Simulation summary

Ga5P3Se3 [Pm], I_Se defect (3-fold site), 1-in-9 replacement; DFT (r2SCAN) (remark: doubtful); substitution energy E_sub 1.93 eV
Cu6Zn [R-3], Hg_Zn defect, 1-in-4 replacement; DFT (LDA) (remark: doubtful: it includes the strain energy of another functional's geometry); substitution energy E_sub 0.50 eV
CrFe4Ir [F-43m], Co_Ir defect, 1-in-4 replacement; DFT-PBEsol (remark: doubtful); substitution energy E_sub 0.84 eV
WNiP [P31m], As_P defect (3-fold site), 1-in-9 replacement; DFT (r2SCAN); substitution energy E_sub 1.34 eV
Sr2IrAuC [P4/mmm], B substituting for C, 1 in 6; hybrid DFT (HSE06); substitution energy E_sub 0.66 eV
Ga7AlP3As5 [Cm], S substituting for As (site 4 of 5), 1 in 10; TM (remark: doubtful: it includes the strain energy of another functional's geometry); substitution energy E_sub 0.36 eV
TiSi2 [P3212], Cd substituting for Ti, 1 in 9; DFT (r2SCAN); substitution energy E_sub 3.81 eV
Ca2BiAs [P4/mmm], Sn_Bi defect, 1-in-8 replacement; OFR2; substitution energy E_sub 0.31 eV